| compound | system | functional | remark | result |
|---|---|---|---|---|
| Si | Ga-Ga pair (GaSi–GaSi), total magnetic moment 1 μB for q = -1 and 0 μB for q = -2 | hybrid DFT (HSE06) | the pair isn't bound at some charges | mass-weighted displacement ΔQ between the charge states (-1/-2) 1.69 amu^½ Å; largest displacement of an atom between the charge states (-1/-2) 0.11 Å |
| alpha-quartz SiO₂ | interstitial B (Bᵢ), M_tot = 1 μ_B at q = 0, M_tot = 0 μ_B at q = -1, metastable state at q = 0 | DD-r2SCAN | one charge is never the lowest (negative U) | mass-weighted displacement ΔQ between the charge states (0/-1) 7.52 amu^½ Å; largest displacement of an atom between the charge states (0/-1) 1.39 Å |